First-principles data

r2SCAN gives cubic tungsten dinitride [Fd3̄m, no. 227] a ν of the strongest IR band of 648 cm^-1, a maximum IR mode intensity of 29085 km/mol, an infrared intensity sum of 29119 km/mol and a highest LO frequency of the IR-active modes of 1076 cm^-1.
r2SCAN predicts that CuTaF6 [R-3] has a conduction-band Fröhlich electron–phonon coupling constant of 6.03 and an average ħω_LO of 37 meV.
HSE06 + SOC gives orthorhombic Sn₂Sr₅P₆ [Pbam, no. 55] a S (undoped, 600 K) of -304 uV/K and a S (undoped, 900 K) of -248 uV/K.
r2SCAN predicts that RbSr4(BO3)3 [Ama2] (at 600 K) has a lattice thermal conductivity κ_L of an individual 100 nm crystallite along the a axis of 0.83 W/(m·K), a single-grain lattice thermal conductivity κ_l (b axis, 100 nm grain) of 0.78 W/(m·K) and a lattice thermal conductivity along the c axis within a single 100 nm grain of 0.98 W/(m·K).
r2SCAN gives Zn3BeS4 [R3m] (at 300 K) a κ_lat of 18 W/(m·K), a κ_L (isotopically pure) of 20 W/(m·K), a phonon thermal conductivity for a grain size of 100 nm of 8.2 W/(m·K), a phonon thermal diffusivity of 9.3 mm²/s, an isochoric heat capacity Cv of 1.97 MJ/(m³ K) and a heat-capacity-weighted anharmonic linewidth-to-frequency ratio in percent of 1.2.
r2SCAN predicts that double perovskite ScBa₂SbO₆ has a highest LO frequency of the IR-active modes of 704 cm^-1.
r2SCAN+U predicts that tetragonal VCaF₄ [I4₁md, no. 109] has a Ca-projected mean phonon frequency of 243 cm^-1, a V-projected mean phonon frequency of 251 cm^-1 and a F-projected mean phonon frequency of 274 cm^-1.
r2SCAN gives monoclinic silver zinc phosphate [P2₁/c, no. 14] an E above hull of 0.0 meV per atom, a cohesive energy per atom of 4.53 eV/atom and a volumetric mass density of 4.53 g/cm3.
HSE06 + SOC predicts that epsilon-tantalum mononitride [P6̄2m, no. 189] has a S (undoped, 300 K) of -1 uV/K, a S (undoped, 600 K) of -1 uV/K and a S (undoped, 900 K) of -2 uV/K.
HSE06 + SOC gives trigonal ordered ZnTe₀.₈Se₀.₂ [P3m1, no. 156] an intrinsic σ/τ at 600 K of 1.4e-05 ×10¹⁸ per Ω m s and an intrinsic σ/τ at 900 K of 0.0012 ×10¹⁸ per Ω m s.
PBEsol gives tetragonal Zr₃As [P4₂/n, no. 86] an ω_p of 1.6 eV, an rms Fermi velocity √⟨v_F²⟩ of 0.15 ×10⁶ m/s, a N_↑(E_F) + N_↓(E_F) of 0.91 per eV per atom, an electron–phonon mass-enhancement parameter λ of 0.48, an electron-phonon coupling parameter for transport of 0.48 and a phonon energy at 50% of the integrated transport EPC strength λ_tr of 16 meV.
r2SCAN predicts that CaAg8Zn4 [I4/mmm] has a resistivity ρ_a at T = 300 K of 8.6 μΩ·cm and an electrical resistivity along the c axis at 300 K of 7.9 μΩ·cm.
HSE06 + SOC predicts that electrons in Cd2TeSe [P3m1] has a Seebeck coefficient α for a doping density of 1e+18/cm³ at 900 K of -359 uV/K, a Seebeck coefficient α for a doping density of 1e+19/cm³ at 900 K of -182 uV/K and a Seebeck coefficient α for a doping density of 1e+20/cm³ at 900 K of -64 uV/K.
r2SCAN+rVV10 gives hexagonal MoCrSe₄ [P6̄m2, no. 187] (at 300 K) (remark: metallic, and in good metals electrons carry most of the heat; the lattice part leaves out scattering by electrons, so may be too high) a lattice thermal conductivity κ_L of an individual 100 nm crystallite along the a axis of 20 W/(m·K), a single-grain lattice thermal conductivity κ_l (b axis, 100 nm grain) of 20 W/(m·K) and a lattice thermal conductivity along the c axis within a single 100 nm grain of 0.43 W/(m·K).
r2SCAN+U and HSE06 predicts that orthorhombic Mn₂Zn₄K₂Si₄O₁₅ [Imm2, no. 44] has a ν of the strongest IR band of 946 cm^-1, a maximum IR mode intensity of 1825 km/mol, an infrared intensity sum of 15757 km/mol and a highest LO frequency of the IR-active modes of 1097 cm^-1.
r2SCAN+rVV10 predicts that Cs3BAs2 [C2/c] has an rms vibrational amplitude of As in the a direction at 298 K of 0.155 Å, a square root of the b-axis mean-square displacement of As at 298 K of 0.188 Å and a root-mean-square displacement of arsenic along the c axis at 298 K of 0.152 Å.
r2SCAN gives BaSr3Ti4O12 [I4mm] (remark: has imaginary modes) a phonon ω_min (imaginary modes negative) of -67 cm^-1 and a highest phonon frequency ω_max of 822 cm^-1.
r2SCAN gives triclinic InAg₂AsS₄ [P1, no. 1] (remark: signs depend on the cell's orientation) a second-harmonic generation coefficient d11 of -126 pm/V, a second-harmonic generation coefficient d23 of -109 pm/V, a second-harmonic generation coefficient d14 of 57.5 pm/V, a second-harmonic generation coefficient d13 of -56.6 pm/V, a second-harmonic generation coefficient d22 of 49.0 pm/V and a second-harmonic generation coefficient d31 of -46.5 pm/V.
r2SCAN predicts that monoclinic lanthanum indate [P2₁/m, no. 11] has a vib. free energy (50 K) of 53 meV per atom, a vib. free energy (100 K) of 51 meV per atom, a vib. free energy (200 K) of 39 meV per atom, a vib. free energy (298 K) of 18 meV per atom, a vib. free energy (600 K) of -85 meV per atom and a vib. free energy (1000 K) of -278 meV per atom.
HSE06 + SOC predicts that conduction-band electrons in monoclinic BiLuO₃ [C2/c, no. 15] has a Seebeck coefficient α for a doping density of 1e+18/cm³ at 600 K of -552 uV/K, a Seebeck coefficient α for a doping density of 1e+19/cm³ at 600 K of -355 uV/K, a Seebeck coefficient α for a doping density of 1e+20/cm³ at 600 K of -176 uV/K and a Seebeck coefficient α for a doping density of 1e+21/cm³ at 600 K of -73 uV/K.
r2SCAN predicts that orthorhombic Pd₂NdSi [Pnma, no. 62] has an electrical resistivity at 300 K of 96.0 μΩ·cm.
r2SCAN + SOC predicts that free holes in cubic calcium titanium oxide [Pm3̄m, no. 221] has a Seebeck coefficient α for a doping density of 1e+18/cm³ at 900 K of 842 uV/K, a Seebeck coefficient α for a doping density of 1e+19/cm³ at 900 K of 643 uV/K, a Seebeck coefficient α for a doping density of 1e+20/cm³ at 900 K of 445 uV/K and a Seebeck coefficient α for a doping density of 1e+21/cm³ at 900 K of 249 uV/K.
HSE06 + SOC predicts that free holes in cubic TaAg₃Te₄ [P4̄3m, no. 215] has a Seebeck coefficient α for a doping density of 1e+18/cm³ at 600 K of 575 uV/K, a Seebeck coefficient α for a doping density of 1e+19/cm³ at 600 K of 378 uV/K, a Seebeck coefficient α for a doping density of 1e+20/cm³ at 600 K of 198 uV/K and a Seebeck coefficient α for a doping density of 1e+21/cm³ at 600 K of 73 uV/K.
r2SCAN+rVV10 predicts that rhombohedral LaNaSe₂ [R3̄m, no. 166] (at 300 K) has a κ_lat (a axis) of 4.3 W/(m·K), a κ_ph ∥ b of 4.3 W/(m·K) and a κ_L,c of 1.6 W/(m·K).
r2SCAN predicts that orthorhombic RuNd₃O₇ [Amm2, no. 38] has a Nd root mean square displacement (1D RMSD) at 298 K of 0.088 Å, a Ru root mean square displacement (1D RMSD) at 298 K of 0.069 Å and an O root mean square displacement (1D RMSD) at 298 K of 0.103 Å.
r2SCAN and r2SCAN+rVV10 gives Y2In2SeS3 [P3m1] a static ε_r of 33.6.
r2SCAN predicts that spinel sodium molybdate (at 300 K) has a median mean free path of heat-carrying phonons of 10 nm, a median v_g (heat carriers) of 2.6 km s⁻¹ and a median relaxation time of heat-carrying phonons of 4.0 ps.
r2SCAN gives LaAl [Cmcm] an ω_p of 2.5 eV, an rms Fermi velocity √⟨v_F²⟩ of 0.45 ×10⁶ m/s, a N_↑(E_F) + N_↓(E_F) of 0.31 per eV per atom, an electron–phonon mass-enhancement parameter λ of 0.25, an electron-phonon coupling parameter for transport of 0.24 and a phonon energy at 50% of the integrated transport EPC strength λ_tr of 11 meV.
HSE06 + SOC predicts that conduction-band electrons in monoclinic ZnCu₂GeTe₃S [Cm, no. 8] has a Seebeck coefficient α for a doping density of 1e+18/cm³ at 900 K of -131 uV/K, a Seebeck coefficient α for a doping density of 1e+19/cm³ at 900 K of -272 uV/K and a Seebeck coefficient α for a doping density of 1e+20/cm³ at 900 K of -157 uV/K.
r2SCAN + SOC predicts that holes in RhSb3 [Im-3] (remark: The undoped crystal's own electrons and holes change the coefficient by 10 μV/K or more up to 10¹⁸ per cm³ at 300 K, up to 10¹⁹ at 600 K and up to 10¹⁹ at 900 K, and the second set's often at heavier doping and lower temperature too. Those values hang on the gap, and on giving electrons and holes the same relaxation time. HSE06 gives these bands a gap of 0.09 eV) has a Seebeck coefficient α for a doping density of 1e+18/cm³ at 300 K of 73 uV/K, a Seebeck coefficient α for a doping density of 1e+19/cm³ at 300 K of 62 uV/K and a Seebeck coefficient α for a doping density of 1e+20/cm³ at 300 K of 26 uV/K.
r2SCAN+rVV10 predicts that orthorhombic ordered ZrSe₁.₅S₀.₅ [Pmn2₁, no. 31] (remark: without LO-TO splitting) has a highest phonon wavenumber at q = 0 (without LO–TO splitting) of 311 cm^-1.
HSE06 + SOC gives free holes in orthorhombic C₄H₇InO₅ [Cmcm, no. 63] a Seebeck coefficient α for a doping density of 1e+18/cm³ at 300 K of 620 uV/K, a Seebeck coefficient α for a doping density of 1e+19/cm³ at 300 K of 422 uV/K, a Seebeck coefficient α for a doping density of 1e+20/cm³ at 300 K of 230 uV/K and a Seebeck coefficient α for a doping density of 1e+21/cm³ at 300 K of 75 uV/K.